At the CCSD(T)//ωB97X-D3(BJ) level, the protolytic elimination of HF from WO(OH)₃F + H₂O to form WO(OH)₄ in the gas phase (remark: the same calculation in ωB97M-V missed its lab check on transition metals' reaction enthalpies) shows a molar reaction enthalpy ΔrH at T = 298 K of 42.0 kJ/mol. At the PW6B95-D3(BJ)//ωB97X-D3(BJ) level, the abstraction ReF₆(g) + CH₃(g) → ReF₅(g) + CH₃F(g) (remark: the same calculation in ωB97M-V missed its lab check on transition metals' reaction enthalpies; strong spin-orbit coupling is left out) shows a molar reaction enthalpy ΔrH at T = 298 K of -94.5 kJ/mol. At the r²SCAN-D4//ωB97X-D3(BJ) level, the gas-phase abstraction Hf(N(CH3)2)3Cp + OH → Hf(CH3NCH2)(N(CH3)2)2Cp + H2O (remark: the same calculation in ωB97M-V missed its lab check on transition metals' reaction enthalpies) shows a molar reaction enthalpy ΔrH at T = 298 K of -126.8 kJ/mol. At the CCSD(T)//ωB97X-D3(BJ) level, gas-phase SiHCl₃ activation by RhH(CO)₃ through oxidative addition to yield RhH₂(SiCl₃)(CO)₃ (remark: the same calculation in ωB97M-V missed its lab check on transition metals' reaction enthalpies) shows a molar reaction enthalpy ΔrH at T = 298 K of -78.8 kJ/mol. According to CCSD(T)//ωB97X-D3(BJ), the bimolecular gas-phase exchange BBr₂CH₂CH₃ + Zn(C₂H₅)₂ → BBr(CH₂CH₃)₂ + Zn(C₂H₅)Br (remark: not checked against measurements) has a molar reaction enthalpy ΔrH at T = 298 K of -114.0 kJ/mol. According to r²SCAN-D4//ωB97X-D3(BJ), the gas-phase abstraction NbH3Cp2 + CH3 → NbH2Cp2 + CH4 (remark: the same calculation in ωB97M-V missed its lab check on transition metals' reaction enthalpies) has a molar reaction enthalpy ΔrH at T = 298 K of -166.8 kJ/mol. At the r²SCAN-D4//ωB97X-D3(BJ) level, the gas-phase addition MoO2(acac)2 + NH3 → Mo(NH2O)(acac)2(OH) (acac: acetylacetonate) (remark: not checked against measurements) shows a molar reaction enthalpy ΔrH at T = 298 K of 196.7 kJ/mol. According to PBE0-D3(BJ)//ωB97X-D3(BJ), the protolytic elimination of CH₃OH from Si(NH₂)₃(OCH₃) + NH₃ to form Si(NH₂)₄ in the gas phase has a molar reaction enthalpy ΔrH at T = 298 K of 45.0 kJ/mol.